{"formula": "AlN(10-10), with one NH2 on each top Al and one H on each top N", "case": "reaction N-AlCl2* + H → N-AlCl* + HCl (ligand's removal by a hydrogen atom; following N-H* + AlCl3 → N-AlCl2* + HCl; the grafted Al is bonded to one N and two NH2 of the surface), 0.93 nm² cell", "xc": "ωB97M-V//r2SCAN+rVV10", "remark": "not checked against measurements", "surface reaction barrier from the adsorbed reactant, E_act [eV]": 1.09, "transition-state energy relative to the separated reactants [eV]": 1.12, "barrier for the back reaction of the adsorbed products [eV]": 0.17, "effective energy barrier including the desorption step (largest climb from any state to any later state) [eV]": 1.12}
{"formula": "MeSH adsorbed on amorphous HfO2 with 6.7 OH per nm²", "case": "coverage 0.84 per nm², intact", "xc": "r2SCAN+rVV10", "remark": "one small patch, and a learned potential made the glass", "net atoms-in-molecules (Bader) charge on the adsorbate [e]": 0.03, "ΔE_vac on adsorption [eV]": -0.11}
{"formula": "am-SiO2 with 4.1 F per nm² of surface", "case": "reaction Si* + F* + CH4(g) → Si(CH3)* + HF(g) at a top Si atom (originally bonded to 3 O and 1 F), 1.45 nm² cell", "xc": "rev-vdW-DF2//r2SCAN+rVV10", "remark": "not checked against measurements; one patch of a glass that a learned potential made", "ligand uptake energy (negative = exothermic) [eV]": 1.34}
{"formula": "HF adsorbed on bare rutile SnO2(110)", "case": "coverage 0.78 per nm², reacted: split into F (on Sn) and H (on O), 1 F-H bond opened", "xc": "ωB97M-V//r2SCAN+rVV10", "remark": "not checked against measurements; depends on the slab's thickness", "adsorption energy of the reacted state relative to the gas-phase molecule (negative if exothermic) [eV]": -2.31}
{"formula": "gaseous ReF4", "xc": "r2SCAN-D4//PBE0-D3(BJ)", "broken-symmetry doublet–quartet energy difference, E(BS doublet) − E(quartet) [kJ mol⁻¹]": 15.0}
{"formula": "Ni3Si", "sg": "Pm-3m", "xc": "r2SCAN + Boltzmann transport", "remark": "this method missed its lab check", "phonon contribution to the electrical resistivity at 295 K [micro-ohm cm]": 35.2, "phonon contribution to the electrical resistivity at 373 K [micro-ohm cm]": 42.3, "phonon contribution to the electrical resistivity at 673 K [micro-ohm cm]": 58.5}
{"formula": "HfSiO4", "sg": "I41/amd", "case": "Ti on Hf's site next to interstitial H, charge +1, C1 symmetry, local vibrational mode: the 2nd highest of 4, a bend or wag of H across its bond to O", "xc": "RPBE at r2SCAN's lattice", "remark": "may lie within the host's longitudinal optical band", "harmonic wavenumber [cm^-1]": 1156}
{"formula": "Ta2NiS5", "sg": "Cmcm", "case": "r2SCAN structure, axes a < b < c", "xc": "GGA-PBEsol", "remark": "without dispersion, so weakly bound layers or chains may lie too far apart; it has a gap, or nearly one, in some functional, so may be no metal", "product of bulk resistivity and electron mean free path for current along a, with constant mean free path [×10⁻¹⁶ Ω m²]": 60.5, "ρ₀λ product along b (constant mean free path approximation) [×10⁻¹⁶ Ω m²]": 1410, "(ρ₀λ)_c, constant mean free path [×10⁻¹⁶ Ω m²]": 323, "ρλ product (constant mean free path, from the direction-averaged conductivity) [×10⁻¹⁶ Ω m²]": 148}
{"formula": "Rh", "sg": "Fm-3m", "case": "interstitial H at the 1/2⟨110⟩ 60° dislocation, Burgers vector 1/2⟨110⟩, line along ⟨110⟩, glide plane (111), one defect per 8.0 Å of line", "xc": "GGA-PBEsol", "distance between H and its closest neighboring atom at the core [Å]": 1.88, "Löwdin atomic charge of H at the dislocation core [e]": -0.12, "separation between the most favourable binding site and the centre of the dislocation core [Å]": 4.8, "excess Voronoi volume of its most stable site in the clean dislocation core [%]": 5.6}
{"formula": "SiCl2(ads) on clean Cu(111)", "case": "coverage 1.14 per nm², intact", "xc": "vdW-DF2", "remark": "the same calculation in r2SCAN+rVV10 missed its lab check; at best metastable, as a reacted form is lower in r2SCAN+rVV10", "binding energy to the surface (negative if bound) [eV]": -1.11}
{"formula": "amorphous multicomponent oxide with In, Ga and Zn cations in a mole ratio of 5:1:3", "case": "Zn atom (neighbours O at 1.86, 1.88 and 2.05 Å; nearest metal Zn at 2.95 Å; 2.16 Å from the defect) at an O vacancy (charge +1; the missing O was bonded to 1 Ga and 2 Zn; nearest metals Ga at 1.8 Å, Zn at 2.0 Å, Zn at 2.2 Å, In at 2.9 Å and Ga at 3.4 Å)", "xc": "r²SCAN", "remark": "not checked against measurements; a learned potential made the glass; the isotropic part lacks core polarization; this form is never the stable one in HSE06", "isotropic ⁶⁷Zn hyperfine coupling constant [MHz]": 16.8, "principal value of A(⁶⁷Zn) with the smallest magnitude [MHz]": 12.4, "⁶⁷Zn hyperfine coupling A_yy (intermediate-magnitude principal value) [MHz]": 15.9, "⁶⁷Zn hyperfine coupling A_zz (largest-magnitude principal value) [MHz]": 21.9}
{"formula": "an adlayer of OH on Mo(321)", "case": "1.11 nm² cell", "xc": "RPBE//rev-vdW-DF2", "E_form per adsorbate (mean, 0.9 nm⁻², reference states H2O(g), H2(g)) [eV]": -1.45, "E_form per adsorbate (mean, 3.6 nm⁻², reference states H2O(g), H2(g)) [eV]": -1.43, "E_form per adsorbate (mean, 5.4 nm⁻², reference states H2O(g), H2(g)) [eV]": -1.35, "E_form per adsorbate (mean, 7.2 nm⁻², reference states H2O(g), H2(g)) [eV]": -1.17, "E_form per adsorbate (mean, 9.0 nm⁻², reference states H2O(g), H2(g)) [eV]": -1.06, "E_form per adsorbate (mean, 10.8 nm⁻², reference states H2O(g), H2(g)) [eV]": -0.94}
{"formula": "the gas-phase dissociative electron attachment e⁻ + SiBr(OMe)2 → SiBr(OMe)⁻ + OCH3", "xc": "CCSD(T)//ωB97X-D3(BJ)", "remark": "not checked against measurements", "0 K thermochemical threshold energy [eV]": 2.32}
{"formula": "dissociation of adsorbed SiCl2F2 into adsorbed SiClF2 and Cl on the Co/Si-terminated CoSi(100) surface", "xc": "r2SCAN+rVV10//rev-vdW-DF2", "remark": "the same calculation in rev-vdW-DF2 missed its lab check; an adsorbed state has a lower form, perhaps behind a barrier; DFT didn't follow the whole path; the slab's lower magnetic state isn't used", "reaction barrier measured from the adsorbed reactant [eV]": 0.31}
{"formula": "Si–Cl bond-breaking reaction of SiCl3-Cl with HF in water", "case": "3 further explicit waters, etchant at 1 mol/L, associative path", "xc": "ωB97M-V/C-PCM//B3LYP-D4", "remark": "this method missed its lab check; the change with temperature is unreliable", "base-10 logarithm of the per-bond Eyring rate in s⁻¹ at 80 °C and an etchant concentration of 1 mol L⁻¹": 1.5}
{"formula": "fragmentation SiCl2SiCl3(a) → SiCl3(a) + SiCl2(a) on (210)-oriented TiSi with silicon termination (axis convention b < c < a)", "xc": "harmonic transition-state theory on RPBE//rev-vdW-DF2", "remark": "an earlier saddle may be higher", "log10 of the forward rate constant in s⁻¹ at 200 °C": 2.9, "log10 of the forward rate constant in s⁻¹ at 300 °C": 4.5, "log10 of the forward rate constant in s⁻¹ at 400 °C": 5.7, "log₁₀(k_−1/s⁻¹), reverse step, per site with θ = 1 for each reacting adsorbate, T = 300 °C": 2.0}
{"formula": "gas-phase electron-impact dissociative ionization Zr(SiH3)Cl3 + e⁻ → Zr(SiH3)Cl2⁺ (rearranged) + Cl + 2e⁻", "xc": "B2GP-PLYP-D3(BJ)//ωB97X-D3(BJ)", "remark": "not checked against measurements", "0 K thermochemical threshold energy [eV]": 12.19}
{"formula": "amorphous InGaZnO4 (cooled at 270 K/ps)", "case": "O atom (neighbours Zn at 1.98 Å (which has 4 O), Zn at 1.98 Å (5 O), In at 2.08 Å (4 O), Zn at 2.19 Å (4 O); 3.14 Å from the defect) at an O vacancy holding one H (charge -1; as H on metal; the missing O was bonded to 2 In and 1 Ga; nearest metals Ga at 1.6 Å, In at 2.1 Å, In at 2.7 Å, Ga at 3.5 Å and Ga at 3.6 Å)", "xc": "r²SCAN", "remark": "not checked against measurements; a learned potential made the glass; it may ionize in a larger cell; metals trap two of the electrons, and in HSE06 such forms are almost never as stable as charge +1; without the cell's charged background, about 0.2 eV higher per unit of positive charge; with the core hole its sign may differ", "initial-state chemical shift of the O 1s binding energy from its mean in the defect-free film [eV]": -0.22, "initial-state oxygen 1s core-electron binding energy minus that of the same atom without the defect [eV]": 0.57}
{"formula": "amorphous In-Ga-Zn oxide (In:Ga:Zn = 1:3:2)", "case": "In atom (with a share of the trapped electrons; neighbours O at 2.25, 2.30, 2.35, 2.56 and 2.64 Å; nearest metal Zn at 2.84 Å; 3.27 Å from the defect) at interstitial H (charge -1; as a hydroxyl; nearest metals Ga at 2.3 Å, Zn at 2.6 Å, Ga at 2.7 Å, Zn at 2.9 Å and Zn at 3.3 Å)", "xc": "HSE06 ΔSCF on r2SCAN geometries", "remark": "not checked against measurements; a learned potential made the glass; metals trap two of the electrons, and in HSE06 such forms are almost never as stable as charge +1; without the cell's charged background, about 0.2 eV higher per unit of positive charge", "In 3d core-level shift (CLS) from the mean In binding energy in the pristine film [eV]": -0.55}
{"formula": "gas-phase reaction SiF(CH3)3 → Si(CH2)(CH3)2 + HF", "xc": "rev-vdW-DF2//PBE0-D3(BJ)", "remark": "the same calculation in ωB97M-V missed its lab check on main-group barriers; the saddle lies below the separated products", "activation enthalpy ΔH‡ at 298 K, one step [kJ mol⁻¹]": 311.6}
{"formula": "amorphous multicomponent oxide with In, Ga and Zn cations in a mole ratio of 2:2:1", "case": "O atom (bonded to 1 In and 2 Ga at 1.83 to 2.16 Å), defect-free, quenched sample 6", "xc": "r2SCAN with semicore states", "remark": "such values missed their lab check; a learned potential made the glass", "¹⁷O quadrupolar coupling constant C_Q [MHz]": 3.72}
{"formula": "gas-phase dissociation Mo(EtCp)2 → Mo(EtCp) + EtCp", "xc": "B2GP-PLYP-D3(BJ)//ωB97X-D3(BJ)", "remark": "not checked against measurements", "bond dissociation energy (BDE) at 0 K [eV]": 5.82}
{"formula": "bare MgO(100)", "case": "etch step *MgF + HF(g) → *MgF-F + H (on 1 O) (HF splitting its H-F bond; once the site has reacted with 1 HF), 1.41 nm² cell", "xc": "HSE06-D3(BJ)//r2SCAN+rVV10", "remark": "not checked against measurements; other bonds change too; the product isn't quite the equation's", "product energy minus the sum of the isolated reactant energies [eV]": -0.99}
{"formula": "silicon dangling bond back-bonded to three oxygen atoms near the interface of SiO2 with Si0.75Ge0.25(001) coherently strained to Si", "case": "3.6 Å into the amorphous SiO2 from interface 2, total charge 0, reaction: Si-H + H2O → Si-OH + H2", "xc": "HSE", "remark": "one path at one site in one model; an end point may not be fully relaxed; the path dips below its start; not checked against measurements", "activation barrier in the forward direction [eV]": 1.55}
{"formula": "epitaxial Ir strained to the in-plane lattice of Au(100)", "case": "2 monolayers", "xc": "r2SCAN+rVV10", "electronic work function (EWF) [eV]": 5.90, "nearest-neighbor distance from the first layer to substrate Au [Å]": 2.86, "Bader partial charge per atom in the first layer [e]": 0.10, "size of the outermost atomic layer's Hirshfeld spin moment, per atom [μ_B]": 0.21, "surface-layer d-band centre with respect to the Fermi level [eV]": -2.10}
{"formula": "monoclinic ZrO2", "case": "interstitial manganese", "xc": "HSE", "nearest-neighbour Mn–O distance, charge state -1 [Å]": 1.92}
{"formula": "electron-induced ion-pair dissociation of gaseous Ru(CO)2(PH3) into CO⁺ and Ru(CO)(PH3)⁻", "xc": "r2SCAN-D4//ωB97X-D3(BJ)", "remark": "not checked against measurements", "0 K thermochemical threshold energy [eV]": 14.88}
{"formula": "Hf0.5Zr0.5O2 in the polar orthorhombic Pca2_1 structure with La replacing 3.12% and Al replacing 3.12% of the cations, charge-balanced by vacancies on 1.56% of the O sites", "case": "stress-free, one quasi-random Hf15Zr15LaAlO63 cell, uniform polarization reversal through the tetragonal structure", "xc": "r²SCAN", "remark": "the same calculation in r2SCAN+rVV10 missed its lab check; the tetragonal structure is distorted; real films switch at far lower fields", "theoretical intrinsic coercivity from the steepest slope of the polarization-reversal path, forward [MV/cm]": 16.9, "theoretical intrinsic coercivity from the steepest slope of the polarization-reversal path, backward [MV/cm]": 8.7}
{"formula": "TiSi2", "sg": "Fddd", "case": "diffusion of interstitial fluorine, with a the shortest axis and c the longest, in the slowest direction, along [010]", "xc": "r2SCAN + harmonic transition-state theory", "remark": "not checked against measurements; most of the impurity would be trapped at vacancies, so a measured diffusivity would be lower", "log10 diffusivity (m²/s, T = 100 °C)": -14.5, "log10 diffusivity (m²/s, T = 400 °C)": -11.1, "log10 diffusivity (m²/s, T = 800 °C)": -9.5, "activation energy for diffusion from the Arrhenius slope at 400 °C [eV]": 0.56, "common logarithm of the diffusion frequency factor D₀ in m²/s at 400 °C": -6.9}
{"formula": "LaPd", "sg": "Cmcm", "case": "r2SCAN structure, axes a < c < b", "xc": "LAK + Boltzmann transport with a constant mean free path", "remark": "the same calculation in r2SCAN missed its lab check", "ordinary Hall effect (OHE) coefficient in a weak a-axis magnetic field at 295 K (negative for electrons) [×10⁻¹⁰ m³/C]": -1.75, "initial slope dρ_H/dB of the ordinary Hall resistivity for B ∥ b at 295 K (negative if electron-like) [×10⁻¹⁰ m³/C]": 0.309, "ordinary weak-field Hall coefficient at 295 K with the field along the c axis (negative for electron-like carriers) [×10⁻¹⁰ m³/C]": -0.053, "direction-averaged ordinary low-field Hall coefficient R_H at 295 K (negative for electrons) [×10⁻¹⁰ m³/C]": -0.498}
{"formula": "gas-phase dissociative ionization e⁻ + NiCl2(py) → NiCl(py)⁺ + Cl + 2 e⁻", "case": "py: pyridine", "xc": "PBE0-D3(BJ)//ωB97X-D3(BJ)", "remark": "not checked against measurements", "0 K thermochemical threshold energy [eV]": 10.63}
{"formula": "SiCl3N(C(CH3)(NCH3))(CH3)* → Me-amd* + SiCl3* on Si-terminated IrSi(011) (b < a < c)", "case": "Me-amd: N,N'-dimethylacetamidinate", "xc": "harmonic transition-state theory on RPBE//rev-vdW-DF2", "remark": "only an estimate, as no saddle converged", "log₁₀(k_−1/s⁻¹), reverse step, per site with θ = 1 for each reacting adsorbate, T = 300 °C": -9.1, "log₁₀ of the surface reaction probability per collision from the gas phase at 300 °C": -16.9}